Simulation summary

formula  symmetry  system  method  remark  result
gas-phase protolysis RuCp2 + CH3SH → Ru(CH3S)Cp + CpH  -  -  transition-state theory with Eckart tunneling on PBE0-D3(BJ)//ωB97X-D3(BJ)  the same calculation in ωB97M-V missed its lab check on rates; part of the path wasn't followed, so the barrier may be higher  log₁₀ of the rate coefficient in cm³ molecule⁻¹ s⁻¹ at 100 °C in the high-pressure limit -36.5; log₁₀ of the rate coefficient in cm³ molecule⁻¹ s⁻¹ at 200 °C in the high-pressure limit -30.6; log₁₀ of the rate coefficient in cm³ molecule⁻¹ s⁻¹ at 300 °C in the high-pressure limit -27.2; log₁₀ of the rate coefficient in cm³ molecule⁻¹ s⁻¹ at 400 °C in the high-pressure limit -25.1
Mo3Si  Pm-3n  Pt on Mo's site, rich limits set by the pure elements or spontaneous vacancies, ignoring other compounds  PBEsol on r²SCAN geometries  not checked against measurements  heat of solution of bulk platinum at the Mo-rich limit 1.27 eV; heat of solution of bulk platinum at the Si-rich limit 0.78 eV
m-hafnium oxide  -  Se dopant on an O site (SeO), charge +3, spin 1/2, on the O site with 3 Hf at a mean 2.08 Å, about C1 symmetry, nucleus: O with 4 Hf at 2.12 to 2.39 Å, 3.14 Å from the atom with the most spin  r²SCAN on HSE06 geometries  this charge is never the stable one; in a test radical the isotropic part was over 25% off the all-electron value  isotropic part of the ¹⁷O hyperfine tensor -8.38 MHz; ¹⁷O anisotropic hfi parameter (A∥ − a)/2 -4.69 MHz
amorphous Si₂N₂O surface with 1.7 NH₂/nm², 3.4 OH/nm² and 3.4 NH/nm²  -  etch step (*NH)(*O)SiF2 + HCl(g) → (*NH)SiClF2 + *OH (HCl breaking the Si-O back bond; once the site has reacted with 1 HF), Si centre, initial d(Si–F) = 1.58, 1.60 Å, d(Si–O) = 1.62 Å, d(Si–N) = 1.68 Å, breaking the bond initially 1.62 Å long, 1.18 nm² cell  HSE06-D3(BJ)//r²SCAN+rVV10  r2SCAN+rVV10 missed its lab check on barriers; a higher saddle may lie on the way; a proton is already shared or passed in the adsorbed state; its edge-sharing tetrahedra may be unusually reactive; one patch of a glass that a learned potential made; one site of one small amorphous model; the saddle covers only a later part of the step; the surface is metastable, as it has a lower form  energy barrier from the adsorbed reactants to the transition state 2.01 eV
single extra Ir atom in B- and P-containing silicate glass (BPSG) with 3 B and 2 P per 14 Si  -  charge state 0, averaged over cells  HSE06 on r²SCAN geometries  not checked against measurements; the glass is a bond-switching model  energy barrier to migrate 10 Å from the most stable site 2.43 eV
Cl-doped cubic SrTiO₃ (Pm-3m) with 4.17% of the O sites substituted (2.1×10²¹ cm⁻³)  -  regularly spaced neutral dopants, constrained to the pristine r2SCAN cell, no SO coupling  TASK on r²SCAN geometries  not checked against measurements; forms that distort the whole host were lower  doping shift ΔE_v of the lowest-energy component of the split VB edge -0.200 eV; Bloch spectral weight of the lowest level of the split VBM 11 %; energy of the second-lowest VBM-derived level in the doped crystal relative to the undoped VBM -0.084 eV; VBM spectral weight (second split component from the bottom) 51 %; doping-induced shift of the third-lowest level into which the valence band edge splits 0.012 eV; spectral weight of the third-lowest VBM-derived level 33 %
monoclinic ZrO2  P21/c  Pb on Zr's site, charge +1, spin 1/2, about C1 symmetry, nucleus: Pb with 7 O at 2.09 to 2.49 Å, part of the defect, 2.49 Å from the atom with the most spin  DD-PBE0 on HSE06 geometries  the isotropic part lacks core polarization  Fermi-contact hyperfine coupling of ²⁰⁷Pb -424 MHz; b for ²⁰⁷Pb (A∥ = a + 2b) 1.72 MHz
A-type lanthanum oxide  -  vacancy–Al complex (VO–AlLa), charge -2, spin 1, on the O site with 4 La at a mean 2.39 Å, about C1 symmetry, nucleus: La with 7 O at 2.32 to 2.78 Å, 3.84 Å from the atom with the most spin  DFT-HSE06  hardly checked against measurements for such a metal; the ground state is unsure; probably depends on the cell's size; the orbital term is left out, and may be large; the isotropic part lacks core polarization  ¹³⁹La A-tensor principal component (smallest in magnitude) 17.8 MHz; intermediate-magnitude principal value of the HFC tensor A(¹³⁹La) 18.5 MHz; ¹³⁹La A-tensor principal component (largest in magnitude) 18.8 MHz
pristine GaN (101̄0) facet  -  C atom (bonded to O and Co) of intact adsorbed CoCp(CO)2, θ = 1.01 nm⁻²  r²SCAN on r²SCAN+rVV10 geometries  less sure, as electrons probably drifted into a level that the hole pulls down  C Bader charge (core-hole state, incl. hole charge) 0.22 e; Bader electron gain ΔN of the adsorbate in response to core ionization (overestimates the transferred charge) 0.39
HZO  Pc, No. 7  W–C complex (WHf–CO), polar orthorhombic phase, Hf and Zr in alternate (001) planes, charge -1, spin 1/2, on the O site with 1 Hf and 2 Zr at a mean 2.11 Å, about C1 symmetry, nucleus: Zr with 6 O at 2.10 to 2.28 Å and 1 C at 2.15 Å, 3.53 Å from the atom with the most spin  PBEsol on HSE06 geometries  not checked against measurements  C_Q(⁹¹Zr) -24.1 MHz
decomposition of surface-bound CH₃CH₂I to surface-bound CH₂CH₂I and H on Mo(110) with 5.3 coadsorbed I atoms per nm²  -  surface cell area 1.12 nm²  rev-vdW-DF2  this method missed its lab check on clean surfaces' barriers; the barrier may be too high, as the path starts above the reactants' lowest state; the clean surface's value is doubtful; the saddle is mainly another motion than the bond's breaking; further bonds break past the saddle  ΔE_a,app (covered − clean), with gas-phase reference states 1.13 eV
otherwise clean Ge(001)-2×1, strained by −1.5% in its plane  -  reaction SiH3* → SiH2* + H* (decomposition of an adsorbed fragment; the group's H moves to a surface Ge atom that is two bonds from its site, and its Si atom bonds to a surface Ge atom that is two bonds from its site) at the two atoms of one dimer (Ge-SiH3 and Ge-H), 2.48 nm² cell  r²SCAN+rVV10  not checked against measurements  reaction energy to the product, at the best site found -0.28 eV
Lu_W point defect in suspended monolayer 2H-WS₂  -  -  DFT-HSE06  a further charge may be stable  stable charge state at midgap Fermi level -1 e; highest stable charge state 0.00 e; lowest stable charge state -2 e
amorphous SiO₂ surface model (OH coverage = 4.1 nm⁻²)  -  band of the bend of OH bonded to Si (mixed with the antisymmetric N-C stretch of CH3 bonded to N; rock of CH3 bonded to N; the higher in wavenumber of 2 such; 2 modes per cell) at the reacting site before the step O-H* + O-Hf(C5H5)(NMe2)2* → (O)2Hf(C5H5)(NMe2)* + HNMe2 (earlier: HfCp(NMe2)3 binds at O-H and loses NMe2 as HNMe2), cell area 1.5 nm²  r²SCAN+rVV10  such values missed their lab check in r2SCAN+rVV10; one small patch, and a learned potential made the glass  ω_harm (lowest mode of the band) 1117 cm^-1; max. harmonic freq. in the band 1149 cm^-1
Y₂O₃(111) (bixbyite, hydroxylated, 3.1 bridging OH/nm²)  -  band of the rock of CH3 bonded to Si (mixed with the antisymmetric Si-C stretch of CH3 bonded to Si; the 2nd highest in wavenumber of 3 such; 2 modes per cell) at the reacting site after the step O-H* + SiMe3(NMe2) → O-SiMe3* + HNMe2, cell area 1.9 nm²  r²SCAN+rVV10  the product may have lower forms  band composition (share of the assigned motion) 65 %
gas-phase dissociative ionization e⁻ + V(NtBu)I3 → VI3 + NtBu⁺ (rearranged) + 2 e⁻  -  -  B2GP-PLYP-D3(BJ)//ωB97X-D3(BJ)  not checked against measurements; the double hybrid and the other functionals disagree; an electronic state is unsure  minimum energy thermochemically required for the reaction at 0 K 11.81 eV
bare RuO2(110)  -  ordered monolayer of the amine C6H7N (R-NH2 → RNH2*, R = phenyl), 2.55 molecules per nm², 1 per cell  rev-vdW-DF2  this kind of calculation missed its lab check; r2SCAN+rVV10's magnetism here may be an artefact; such tilts were far too large; without spin, though the layer may be magnetic  polar angle of the tail axis measured from the substrate normal 58 degrees
reaction Ru(acac)2(CO)2* + H* → Ru(acac)(CO)2* + Hacac* on Ru(0001) precovered with 7.5 H per nm²  -  1.59 nm² cell, Hacac: acetylacetone (enol), acac: acetylacetonate  harmonic transition-state theory on rev-vdW-DF2  this method missed its lab check on clean surfaces' barriers; only an estimate, as no saddle converged; may be too fast, as any rise to the separated fragments isn't counted  200 °C forward rate constant per site at unit coverages, log10(k/s⁻¹) 0.1; 300 °C forward rate constant per site at unit coverages, log10(k/s⁻¹) 2.8; 400 °C forward rate constant per site at unit coverages, log10(k/s⁻¹) 4.8
reaction Ni(CH2CHCH)* → Ni* + CH2CHCH* on Ni-terminated δ-Ni2Si(100) (axes b < a < c) precovered with 8.6 SiCl per nm²  -  surface cell area 1.05 nm²  r²SCAN+rVV10//rev-vdW-DF2  the same calculation in rev-vdW-DF2 missed its lab check on clean surfaces' barriers; the layer rearranges into a lower form than its reference; the surface itself rearranges; the layer rearranges into a higher form than its reference, and a lower one may exist; the layer has a lower arrangement that the search missed; the barrier may be far too high, as the path may not begin at the reactant's lowest pose; the saddle has no imaginary mode on a rigid slab  E_TS − E(separately adsorbed products) 0.75 eV
one Ni atom replacing an Si atom in the topmost plane of the tetragonal MoSi₂(110) surface terminated by both Mo and Si  -  -  RPBE on rescaled rev-vdW-DF2 geometries  the same calculation in rev-vdW-DF2 missed its lab check on pure metals  energy change on replacing one Si with Ni (solid Si and ferromagnetic solid Ni reservoirs) 0.11 eV; E_seg (vs. equivalent site 4.5 Å deep, negative when this site is preferred) -1.58 eV
silicon  -  F–Se complex (Fᵢ–Se_Si), overall spin moment 0 μB when the defect charge is +1, 1 μB when it is 0  DFT-r2SCAN  it has rearranged away from the named sites; depends on the cell's size; such barriers missed their lab check, and real ones can be far lower  Marcus electron-capture barrier, q = +1 0.02 eV
amorphous In-Ga-Zn oxide (In:Ga:Zn = 5:1:6)  -  O atom (bonded to 1 In and 3 Zn; 3.74 Å from the defect) at an O vacancy (charge +2; the missing O was bonded to 2 In and 2 Zn; nearest metals Zn at 2.1 Å, In at 2.2 Å, In at 2.6 Å, Zn at 2.8 Å and Zn at 3.1 Å)  DFT-r2SCAN  such values missed their lab check; a learned potential made the glass; the sign means little, as η is near 1  ¹⁷O quadrupolar coupling constant C_Q -1.50 MHz; asymmetry parameter of the nuclear quadrupole interaction 0.90
RbNbO₃ crystallizing in the ilmenite structure type  -  unstressed R3̄ structure  r²SCAN+rVV10  not checked against measurements; the ilmenite-type cell's phonons weren't tested  shortest cell length 5.485 Å; intermediate unit-cell dimension 5.485 Å; longest lattice parameter 18.462 Å; unit-cell volume per formula unit (V/Z) 80.17 Å^3; greatest distance of any atom from its ideal site 0.40 Å
gaseous c-Si6H12  -  name: cyclohexasilane  binary-encounter-Bethe (BEB) theory on G0W0 levels//ωB97X-D3(BJ)  this method missed its lab check  total electron-impact ionization cross section at the peak 26.9 Å²
amorphous Ga-Zn oxide (Ga:Zn = 1:5)  -  O atom (bonded to 4 Zn; 2.94 Å from the defect) at an O vacancy holding one H (charge -1; as H on metal; the missing O was bonded to 4 Zn; nearest metals Zn at 1.6 Å, Zn at 1.8 Å, Zn at 2.1 Å, Zn at 2.3 Å and Zn at 3.1 Å)  LAK on r²SCAN geometries  such values missed their lab check; a learned potential made the glass; it may ionize in a larger cell; metals trap two of the electrons, and in HSE06 such forms are almost never as stable as charge +1  ¹⁷O quadrupolar coupling constant C_Q 2.56 MHz
beta-Si3N4  P63/m  B on Si's site next to C on N's site, on the N site with 3 Si neighbours at a mean 1.73 Å, net spin 0 μB at charge 0 and 1 μB at charge -1  DFT-r2SCAN  from an extrapolated curve; such barriers missed their lab check, and real ones can be far lower  classical electron trapping barrier from configuration-coordinate potential energy curves, defect charge 0 before capture 0.05 eV
non-crystalline Ga₂O₃  -  Ga atom (bonded to 4 O; 3.64 Å from the defect) at an O vacancy holding one H (charge +1; as H on metal; the missing O was bonded to 3 Ga; nearest metals Ga at 1.9 Å, Ga at 2.2 Å, Ga at 2.2 Å, Ga at 3.2 Å and Ga at 3.4 Å)  LAK on r²SCAN geometries  such values missed their lab check; a learned potential made the glass  ⁷¹Ga quadrupolar coupling constant C_Q -17.5 MHz
cubic nickel  Fm3̄m, No. 225  freestanding [100]-oriented nanowire, 0.59 nm in diameter,, periodic cell containing 9 atoms  r²SCAN on rescaled PBEsol geometries  this method missed its lab check on elements' work functions  work function 4.16 eV
reaction Al(EtCp)Cl2* → AlCl2* + (EtCp)* on Al-terminated NiAl(100)  -  -  rev-vdW-DF2  this method missed its lab check  transition-state energy referenced to the vapour-phase reactant -3.28 eV
the reaction CH3CH2OH* → CH3CHOH* + H* on Ir(111) precovered with 1.9 hfac per nm²  -  1.61 nm² cell, hfac: hexafluoroacetylacetonate  rev-vdW-DF2  the barrier may be too high, as the path starts above the reactants' lowest state  d(C–H) at the transition state for the bond being cleaved 1.52 Å; ν_imag of the transition state (magnitude, slab frozen) 739 cm^-1; net charge on the adsorbate at the saddle point (Bader partitioning) 0.21 e; ZPE(TS) − ZPE(reactant state) -0.16 eV
AlN(0001), with three F for every four top Al atoms, after replacing 1.0 N per nm² by 3 F each  -  reaction N(surface) + 3/2 F2(g) → 3 F(surface) + 1/2 N2(g), 1.00 nm² surface cell  rev-vdW-DF2//r²SCAN+rVV10  not checked against measurements; a rebuilt layer, which a real surface needn't reach; the polar slab has an unscreened field  average reaction energy from zero to this coverage -11.20 eV
single layer of MoS₂  -  one impact of a neutral 50 eV Ar atom, incidence angle 75° from the surface normal, impact parameters 1.18 and 0.63 Å to two top-layer S atoms, slab at 0 K, depth measured from the topmost host atom, positive inward  r²SCAN molecular dynamics  one trajectory, not a mean  projectile kinetic energy at 122 fs 45.22 eV